First-principles data

Q: What does DFT (PBE) give for the neutral zinc vacancy (next to 8 Cd, 2 Pd and 2 Zn) in Cd$_4$PdPtZn$_2$ (Pmm2) (simulation box of 32 atoms)?
A: The average outward relaxation of the first-neighbor shell around the defect is -0.039 Å and the max. displacement of host atoms is 0.397 Å.

Q: What does PBE+D3(BJ) give for a neutral selenium-on-sulfur antisite (site 2 of 3) in MoS$_3$SeW (P3m1) (simulation box of 24 atoms)?
A: The average outward relaxation of the first-neighbor shell around the defect is 0.025 Å and the max. displacement of host atoms is 0.026 Å.

Q: What does DFT (PBEsol) give for the neutral arsenic vacancy (site 3 of 5) in ordered Ga$_{0.6}$Al$_{0.4}$As (P1) (simulation box of 30 atoms)?
A: The average outward relaxation of the first-neighbor shell around the defect is -0.296 Å.

Task: estimate the DFT (PBEsol) result for the neutral tungsten vacancy in δ-NW (simulation box of 36 atoms).
Answer: average outward relaxation of the first-neighbor shell around the defect 0.042 Å and max. displacement of host atoms 0.145 Å

Task: estimate the DFT (PBE) result for the neutral lithium vacancy in ordered Na$_{0.75}$Li$_{0.25}$I (P$\bar{4}$3m) (simulation box of 32 atoms).
Answer: average outward relaxation of the first-neighbor shell around the defect 0.059 Å and max. displacement of host atoms 0.059 Å

Task: estimate the DFT (PBE) result for a neutral Zn vacancy in Zn2SiO4 (I-42d) (28-atom cell).
Answer: average outward relaxation of the first-neighbor shell around the defect 0.111 Å and max. displacement of host atoms 0.121 Å

Task: estimate the DFT (r2SCAN) result for the neutral oxygen vacancy (site 3 of 3) in Na$_2$O$_{11}$Sb$_4$ (R$\bar{3}$c) (simulation box of 34 atoms).
Answer: average outward relaxation of the first-neighbor shell around the defect -0.125 Å and max. displacement of host atoms 0.538 Å

Q: What does rev-vdW-DF2 give for a neutral nickel-on-sulfur antisite (next to 3 Ni) in NiPtS$_2$ (R3m) (simulation box of 28 atoms)?
A: The average outward relaxation of the first-neighbor shell around the defect is -0.143 Å and the max. displacement of host atoms is 0.206 Å.

Q: What does DFT (PBEsol) give for the neutral iron vacancy in FeO$_3$Sb (R3m) (simulation box of 30 atoms)?
A: The average outward relaxation of the first-neighbor shell around the defect is 0.175 Å and the max. displacement of host atoms is 0.268 Å.

Q: What does DFT (PBE) give for a neutral gallium-on-thallium antisite in GaO$_4$TlZn (R3m) (simulation box of 28 atoms)?
A: The average outward relaxation of the first-neighbor shell around the defect is -0.202 Å and the max. displacement of host atoms is 0.213 Å.

Task: estimate the DFT (PBE) result for a neutral Ga-on-Sb antisite in GaAlAsSb (R3m) (28-atom cell).
Answer: average outward relaxation of the first-neighbor shell around the defect -0.141 Å and max. displacement of host atoms 0.170 Å

Task: estimate the DFT (r2SCAN) result for a neutral tantalum-on-germanium antisite in ordered TaSi$_{0.5}$Ge$_{0.5}$ (Pmm2) (simulation box of 32 atoms).
Answer: average outward relaxation of the first-neighbor shell around the defect 0.011 Å and max. displacement of host atoms 0.245 Å

Task: estimate the PBE+D3(BJ) result for the neutral selenium vacancy (site 1 of 4) in MoNbSe$_8$W$_2$ (Pmm2) (simulation box of 24 atoms).
Answer: average outward relaxation of the first-neighbor shell around the defect -0.067 Å and max. displacement of host atoms 0.094 Å

Task: estimate the DFT (PBEsol) result for the neutral phosphorus vacancy (site 2 of 3) in B$_2$NP (Cm) (simulation box of 36 atoms).
Answer: average outward relaxation of the first-neighbor shell around the defect -0.184 Å and max. displacement of host atoms 0.422 Å

Q: What does DFT (PBEsol) give for the neutral hafnium vacancy (next to 3 Hf, 12 Mo and 1 Zr) in ordered Hf$_{0.75}$Zr$_{0.25}$Mo$_2$ (R3m) (simulation box of 36 atoms)?
A: The average outward relaxation of the first-neighbor shell around the defect is -0.012 Å and the max. displacement of host atoms is 0.018 Å.

Q: What does DFT (r2SCAN) give for the neutral carbon vacancy (next to 4 Zr) in C$_2$SiZr (P3m1) (simulation box of 32 atoms)?
A: The average outward relaxation of the first-neighbor shell around the defect is -0.064 Å and the max. displacement of host atoms is 0.086 Å.

Q: What does DFT (PBEsol) give for the neutral phosphorus vacancy (site 1 of 5) in AsNb$_5$P$_5$Ta (Cm) (simulation box of 36 atoms)?
A: The average outward relaxation of the first-neighbor shell around the defect is 0.009 Å and the max. displacement of host atoms is 0.045 Å.

Q: What does DFT (PBEsol) give for neutral gallium on the indium site (Ga_In) (site 1 of 2) in In₂GaAlO₆ (R3) (40-atom supercell)?
A: The average outward relaxation of the first-neighbor shell around the defect is -0.111 Å and the max. displacement of host atoms is 0.163 Å.

Task: estimate the DFT (r2SCAN) result for a neutral niobium-on-aluminum antisite in L21 AlNbRu$_2$ (simulation box of 32 atoms).
Answer: average outward relaxation of the first-neighbor shell around the defect 0.008 Å and max. displacement of host atoms 0.037 Å

Task: estimate the DFT (r2SCAN) result for the neutral lanthanum vacancy in A-type La$_2$O$_3$ (simulation box of 30 atoms).
Answer: average outward relaxation of the first-neighbor shell around the defect 0.327 Å and max. displacement of host atoms 0.936 Å

Q: What does DFT (r2SCAN) give for the neutral arsenic vacancy (next to 4 Ga) in ordered Ga$_{0.5}$Al$_{0.5}$As (R3m) (simulation box of 32 atoms)?
A: The average outward relaxation of the first-neighbor shell around the defect is -0.116 Å and the max. displacement of host atoms is 0.382 Å.

Q: What does DFT (PBE) give for a neutral carbon-on-silicon antisite (site 2 of 4) in C$_4$GeSi$_4$Sn (P3m1) (simulation box of 30 atoms)?
A: The average outward relaxation of the first-neighbor shell around the defect is -0.261 Å and the max. displacement of host atoms is 0.276 Å.

Q: What does DFT (r2SCAN) give for a neutral Si-on-Hf antisite (site 1 of 2) in Hf2SnSiO8 (Cmm2) (24-atom cell)?
A: The average outward relaxation of the first-neighbor shell around the defect is -0.190 Å and the max. displacement of host atoms is 0.258 Å.

Q: What does DFT (PBEsol) give for a neutral magnesium-on-cadmium antisite in ordered Mg$_{0.5}$Cd$_{0.5}$Ag (Fm$\bar{3}$m) (simulation box of 32 atoms)?
A: The average outward relaxation of the first-neighbor shell around the defect is -0.033 Å and the max. displacement of host atoms is 0.033 Å.